DFT-r2SCAN run on Gd3PS3 [Pm-3m] finished: shear modulus G = 50 GPa, E = 125 GPa
r²SCAN+rVV10 run on defect chalcopyrite mercury thiogallate finished: shear modulus G = 23 GPa, E = 60 GPa
r²SCAN+U+rVV10 run on Ni3Zn2O8 [P63mc] finished: shear modulus G = 68 GPa, E = 182 GPa
DFT-r2SCAN run on PdBa [Cmcm] finished: shear modulus G = 15 GPa, E = 38 GPa
DFT-r2SCAN run on Sn9Ca2Ba4O24 [C2/m] finished: shear modulus G = 41 GPa, E = 110 GPa
DFT-r2SCAN run on Ir3Ge2 [P-3m1] finished: shear modulus G = 75 GPa, E = 202 GPa
r²SCAN+rVV10 run on IrPS [P213] finished: shear modulus G = 141 GPa, E = 346 GPa
DFT-r2SCAN run on CuMn [P4/nmm] finished: shear modulus G = 49 GPa, E = 130 GPa
r²SCAN+U run on VMgSiO4 [P4122] finished: shear modulus G = 116 GPa, E = 292 GPa
DFT-r2SCAN run on Fe2SrOS2 [Pmmn] finished: shear modulus G = 32 GPa, E = 81 GPa
DFT-r2SCAN run on CrMg4S5 [Cc] finished: shear modulus G = 56 GPa, E = 136 GPa
r²SCAN+rVV10 run on BiTlPt2Ra6 [Amm2] finished: shear modulus G = 11 GPa, E = 28 GPa
DFT-r2SCAN run on In2Zr [I41/amd] finished: shear modulus G = 50 GPa, E = 128 GPa
DFT-r2SCAN run on Sc2BiTe2 [R-3m] finished: shear modulus G = 11 GPa, E = 27 GPa
r²SCAN+rVV10 run on In2KPTe2 [P-4m2] finished: shear modulus G = 15 GPa, E = 40 GPa
DFT-r2SCAN run on rock salt tin monophosphide finished: shear modulus G = 50 GPa, E = 125 GPa